Computed values

Task: estimate the DFT (LDA) result for CuAlSe2 (space group P42/m).
Answer: calculated bandgap energy 2.38 eV
As measured, CuAlSe2 (I-42d) has a band gap of 2.72 eV (298 K, direct).

Q: What does DFT-r2SCAN give for the (11-20) face of hexagonal ScCuIn (space group P63/mmc, no. 194) (d_slab = 9.0 Å)?
A: The vacuum work function is 4.34 eV.

Q: What does PET-OMat-S (machine-learned potential) give for v_N^{0} (4-fold site) in monoclinic Li4Sr3Ge2N6 (space group C2/m, no. 12) (relative to the pure elements, supercell of 45 atoms)?
A: The E_form is 1.89 eV.

Q: What does r2SCAN+D3(BJ) give for TeO2 (space group Pmc21)?
A: The photon energy at which the absorption coefficient reaches 10 μm⁻¹ is 4.029 eV, the optical reflectivity at a wavelength of 589 nm is 15.80 %, the refractive index at 589 nm is 2.319, the k at 589 nm is 0.000, the refractive index at 193 nm is 2.068 and the k at 193 nm is 1.538.
In the lab, TeO2 (P41212) shows a refractive index of 2.35.

Q: What does MACE-MPA-0 (machine-learned potential) give for the (100) face of tetragonal MgPtGa3 (space group I4mm, no. 107) (d_slab = 7.6 Å)?
A: The surface energy γ is 0.72 J m-2.

Q: What does DFT (LDA) give for a freestanding sheet of monoclinic GeSSe (space group P21/c, no. 14) (number of layers: 2)?
A: The electron affinity χ is 4.22 eV.

Task: estimate the vdW-DF2 result for orthorhombic ZrRhGe (space group Pnma, no. 62) (remark: doubtful: it includes the strain energy of another functional's geometry).
Answer: E_form -0.63 eV/atom

Task: estimate the DFT-HSE06 result for v_Rb^{0} (8-fold site) in tetragonal Rb3AlF6 (space group I4/m, no. 87) (30 atoms/cell).
Answer: calculated largest Eg near the Fermi energy 8.292 eV, calculated energy gap between occupied and unoccupied states 0.054 eV, M_tot per cell 1 μ_B and largest local magnetic moment (spin contribution) 0.134 μ_B

Q: What does HISS give for Ag_Na in hexagonal NaH3PNO3 (space group P63, no. 173) (substitution level 1/6) (remark: doubtful: the cell isn't fully relaxed)?
A: The calculated largest Eg near the Fermi energy is 6.776 eV and the calculated energy gap between occupied and unoccupied states is 6.776 eV.

Q: What does MACE-MPA-0 (machine-learned potential) give for tetragonal In2SbSe (space group P4/mmm, no. 123)?
A: The elastic stiffness constant C44 is 17.81 GPa, the ν_VRH is 0.296, the polycrystalline longitudinal sound velocity is 3.384 km/s, the vt (polycrystal) is 1.821 km/s and the Debye temperature from elastic constants is 201.3 K.

Task: estimate the DFT-PBEsol result for the (100) face of tetragonal ReCr2O6 (space group P42/mnm, no. 136) (d_slab = 6.7 Å).
Answer: surface energy γ 1.47 J m-2

Task: estimate the mTASK result for Co_Si (site 3 of 3) in HP2-SiS2 (substitution level 1/12).
Answer: M_tot per cell 5 μ_B and largest local magnetic moment (spin contribution) 2.812 μ_B

Q: What does DFT-PBEsol give for YVO4 (space group I41/amd)?
A: The relative permittivity εr (electronic contribution, averaged over directions) is 4.319, the n∞ (orientational average) is 2.078 and the signed birefringence (nε − nω) is 0.210.
Measurements on YVO4 (I41/amd) find a refractive index of 1.98 (zircon type, at 589 nm, synthetic) and a size of the birefringence of 0.2268 (single crystal, at 589 nm, positive uniaxial).

Task: estimate the DFT-r2SCAN result for the (010) face of orthorhombic ordered Mg0.5Zn0.5S (space group Pnma, no. 62) (d_slab = 5.5 Å).
Answer: surface energy γ 0.80 J m-2

Q: What does DFT-r2SCAN give for Pb_Cu (site 1 of 3) in monoclinic Cu3Ga3Se2Te4 (space group C2, no. 5) (substitution level 1/6)?
A: The a-axis length is 37.27 angstrom, the cell parameter along the b axis is 5.986 angstrom, the c-axis length is 5.874 angstrom, the average nearest-neighbor distance at the 4-coordinate dopant site is 3.019 angstrom and the volume change per atom is 5.121 %.

Task: estimate the DFT-PBEsol result for tetragonal BaAg2Zn2 (space group I4/mmm, no. 139).
Answer: E_form -0.18 eV/atom

Task: estimate the DFT-HSE06 result for monoclinic Mg2GeSiO6 (space group P21/c, no. 14).
Answer: volume 8.6 Å3/atom

Task: estimate the DFT-HSE06 result for tetragonal TiSiO4 (space group P-421m, no. 113).
Answer: a-axis length 4.362 angstrom and c-axis length 5.667 angstrom

Q: What does DFT-r2SCAN give for the (110) face of monoclinic Ti3Se4 (space group C2/m, no. 12) (d_slab = 6.7 Å)?
A: The mean nearest-neighbour distance is 2.458 angstrom, the film thickness (nucleus to nucleus) is 6.205 angstrom and the minimum nearest-neighbour distance is 2.402 angstrom.

Task: estimate the DFT (LDA) result for cubic NbNi5 (space group F-43m, no. 216).
Answer: E_form -0.23 eV/atom

Task: estimate the r2SCAN+SOC result for v_Cu^{0} in rhombohedral Pt5Cu3 (space group R-3m, no. 166) (32 atoms/cell).
Answer: mean density of states in a window of roughly ±0.4 eV centred on EF 0.734 states/eV per atom

Q: What does HISS+SOC give for a freestanding sheet of monoclinic Hf2ZrS4Se2 (space group Cm, no. 8) (1 monolayer)?
A: The electron affinity χ is 4.91 eV.

Q: What does N12 give for the (10-10) surface of Hf2IrAl3 (space group P63/mmc) (4.5 Å film) (remark: doubtful: it includes the strain energy of another functional's geometry)?
A: The surface energy γ is 2.06 J m-2.

Task: estimate the DFT-r2SCAN result for Ga4NAs3 (space group Amm2).
Answer: a-axis length 3.815 angstrom, cell parameter along the b axis 7.644 angstrom and c-axis length 10.76 angstrom

Task: estimate the DFT (LDA) result for a (001) film of VMo (about 12 Å thick ({100} on the underlying cubic axes), with Re for the outermost Mo).
Answer: mean density of states in a window of roughly ±0.2 eV centred on EF 1.090 states/eV per atom

Task: estimate the DFT-HSE06 result for a neutral Xe interstitial in YPd6Sb4 (space group P-6m2) (33-atom cell).
Answer: mean density of states in a window of roughly ±0.4 eV centred on EF 0.306 states/eV per atom

Task: estimate the DFT-r2SCAN result for N_S in rhombohedral KScS2 (space group R-3m, no. 166) (dopant: N, 5.56%).
Answer: a-axis length 3.796 angstrom, c-axis length 21.80 angstrom, average nearest-neighbor distance at the 3-coordinate dopant site 2.071 angstrom and volume change per atom -1.486 %

Q: What does mBEEF give for Sc substituting for Al in Fe3Al (space group Fm-3m) (1 in 8) (remark: doubtful: it includes the strain energy of another functional's geometry)?
A: The substitutional energy is 1.19 eV.

Task: estimate the DFT-r2SCAN result for Mg7YZn5 (space group Cm).
Answer: mean density of states in a window of roughly ±0.4 eV centred on EF 0.299 states/eV per atom

Task: estimate the DFT-HSE06 result for Ge_P (next to 4 N) in orthorhombic P4N6O (space group Pnnm, no. 58) (substitution level 1/16).
Answer: calculated largest Eg near the Fermi energy 5.061 eV, calculated energy gap between occupied and unoccupied states 0.753 eV, M_tot per cell 1 μ_B and largest local magnetic moment (spin contribution) 0.215 μ_B

Q: What does GAM give for the (110) face of half-Heusler HfRhAs (d_slab = 10.6 Å)?
A: The vacuum work function is 3.90 eV.

Task: estimate the optPBE-vdW result for the (010) face of orthorhombic YWN3 (space group Ama2, no. 40) (d_slab = 14.5 Å).
Answer: E_vac − E_VBM 4.98 eV